First-principles data

Within GGA-PBEsol, NbOsTe4 [Pmn21] (r2SCAN structure, axes a < b < c) (remark: without dispersion, so weakly bound layers or chains may lie too far apart) is found to have a ballistic-limit conductance per cross-sectional area, current crossing the (111) plane of 0.188 ×10¹⁵ S/m².
Within DD-RSH-CAM, a W interstitial defect in c-BAs (remark: a lower state may be missing; this method missed its lab check) is found to have a lowest charge state that is stable of 0.00 e.
Within ωB97M-V//ωB97X-D3(BJ), gaseous Al(CF3)2 (name: bis(trifluoromethyl)aluminium) is found to have a root-mean-square orbital radius r_rms of the excess electron (relaxed anion) of 1.9 angstrom.
Within r²SCAN, a Ru interstitial defect in Ge-I (remark: this charge state isn't settled) is found to have a ruthenium Bader net charge at a total defect charge of 0 of -0.37 e.
Within rev-vdW-DF2 on r2SCAN+rVV10 geometries, one Cu atom on free-standing monolayer 1H-MoTe2 with O in place of one Te of the upper face (remark: the same calculation in r2SCAN+rVV10 missed its lab check) is found to have a depth of the deepest binding site below the free-atom energy (positive if bound) of 1.37 eV, a penetration transition-state energy vs. free atom of -0.55 eV, an energy change from an adatom on the pristine sheet to the most stable site of -0.07 eV and an energy change from an adatom on the pristine sheet to the transition state for crossing the sheet of 0.75 eV.
TiCl₄ adsorbed at the hydroxylated (111) facet of bixbyite-structured In₂O₃ bearing 3.4 bridging OH groups per nm² (0.56 intact molecules per nm²) was studied in RPA@PBEsol//r2SCAN+rVV10 (remark: not checked against measurements; a bond of the surface opens), where its E_slab+ads − E_slab − E_ads,free equals -2.58 eV.
Within HSE06-D3(BJ)//r2SCAN+rVV10, the reaction O-H* + HfCl4 → O-HfCl3* + HCl on monoclinic HfO₂(1̄11) hydroxylated to 2.3 OH/nm² at terminal sites and 2.3 OH/nm² at bridging sites (in-plane cell area 1.31 nm²) (remark: r2SCAN+rVV10 missed its lab check on barriers; the saddle may be that of another motion) is found to have an activation barrier from the adsorbed state of 0.58 eV, a transition-state level, with the zero of energy at the separated reactants of -2.66 eV and a max ΔE‡ from a minimum on the path of 0.65 eV.
The etch step (*O)3Si(CH3) + HF(g) + H2O(g) → (*O)2SiF(CH3) + *OH + H2O(g) (HF breaking the Si-O back bond, with H2O as the proton's relay) on amorphous SiO₂ surface bearing 4.1 Si-CH₃ groups per square nanometer (reacting Si initially has nearest neighbors O at 1.61, 1.64 and 1.66 Å and C at 1.84 Å and loses its bond to the one at 1.66 Å, 1.45 nm² cell) was studied in RPBE//r2SCAN+rVV10 (remark: r2SCAN+rVV10 missed its lab check on barriers; may include the release of crowding strain; one patch of a glass that a learned potential made; one site of one small amorphous model), where its activation energy from the adsorbed state equals 1.27 eV, its transition-state energy minus the sum of the isolated reactant energies equals 0.84 eV and its reverse barrier height measured from the adsorbed product state equals 2.80 eV.